DFT results

compound, space group, case, method, remark, result
monoclinic S3SeW2, Pm, calculated at 300 K, r²SCAN+rVV10, -, κL 61 W/mK; isotopically pure κph 66 W/mK; lattice thermal conductivity at a grain size of 100 nm 20 W/mK; lattice heat diffusivity 32 mm²/s; isochoric heat capacity Cv 1.91 MJ/(m³ K); heat-capacity-weighted mean anharmonic linewidth relative to frequency (%) 0.17
trigonal Cu2HfP2, P-3m1, -, DFT (r2SCAN), -, plasma frequency along the a axis 2.4 eV; plasma energy along the c axis 2.9 eV
monoclinic niobium dioxide (NbO2), C2, -, DFT (r2SCAN), -, F_vib(50 K) 67 meV atom⁻¹; F_vib(100 K) 65 meV atom⁻¹; F_vib(200 K) 57 meV atom⁻¹; F_vib(298 K) 40 meV atom⁻¹; F_vib(600 K) -45 meV atom⁻¹; F_vib(1000 K) -213 meV atom⁻¹
monoclinic BeMgSe2, Cm, electron transport, r²SCAN with spin–orbit coupling, -, thermoelectric power at 300 K and a carrier density of 1e+18 cm⁻³ -494 uV/K; thermoelectric power at 300 K and a carrier density of 1e+19 cm⁻³ -298 uV/K; thermoelectric power at 300 K and a carrier density of 1e+20 cm⁻³ -123 uV/K; thermoelectric power at 300 K and a carrier density of 1e+21 cm⁻³ -32 uV/K
PrMnGeO5, P-1, at 600 K, r²SCAN+U, -, median mean free path of heat carriers 17 nm; median phonon group velocity (heat-carrying modes) 3.0 km s⁻¹; median τph (heat carriers) 5.3 ps
cubic GaLi2Pt, F-43m, -, DFT (r2SCAN), -, square root of the per-axis mean-square displacement (MSD) of Li at 298 K 0.121 angstrom; square root of the per-axis mean-square displacement (MSD) of Pt at 298 K 0.090 angstrom; square root of the per-axis mean-square displacement (MSD) of Ga at 298 K 0.093 angstrom
MgZnTe2, P3m1, -, r²SCAN+rVV10, without LO-TO splitting, maximum zone-center phonon frequency (no LO-TO splitting) 268 1/cm
half-Heusler NiSbTb, F-43m, -, DFT (r2SCAN), signs depend on the cell's orientation, linear electro-optic coefficient r41 2.15 pm/V
cubic F6FeLa, Fm-3m, -, r²SCAN+U, has imaginary modes; without LO-TO splitting, maximum zone-center phonon frequency (no LO-TO splitting) 608 1/cm
rhombohedral Cd5STe4, R3m, -, r²SCAN with spin–orbit coupling, "The undoped crystal's own electrons and holes change the coefficient by 10 μV/K or more up to 10¹⁸ per cm³ at 600 K and up to 10¹⁹ at 900 K, and the second set's often at heavier doping and lower temperature too. Those values hang on the gap, and on giving electrons and holes the same relaxation time. r2SCAN usually makes a gap too narrow. HSE06 gives these bands a gap of 0.84 eV", "Sa (undoped, 300 K) -191 uV/K; Sa (undoped, 600 K) -138 uV/K; Sa (undoped, 900 K) -119 uV/K; Seebeck coefficient Sc of the undoped material at 300 K -917 uV/K; Seebeck coefficient Sc of the undoped material at 600 K -510 uV/K; Seebeck coefficient Sc of the undoped material at 900 K -356 uV/K"
hexagonal AlMgS7Y3, P63, hole carriers, r²SCAN with spin–orbit coupling, -, highest power factor normalised by the relaxation time at 300 K 6.8 ×10¹⁰ W/(m K² s); highest power factor normalised by the relaxation time at 600 K 15 ×10¹⁰ W/(m K² s); highest power factor normalised by the relaxation time at 900 K 21 ×10¹⁰ W/(m K² s)
CuAuF5, C2/c, -, r²SCAN+rVV10, -, square root of the per-axis mean-square displacement (MSD) of Cu at 0 K 0.047 angstrom; square root of the per-axis mean-square displacement (MSD) of Au at 0 K 0.036 angstrom; square root of the per-axis mean-square displacement (MSD) of F at 0 K 0.066 angstrom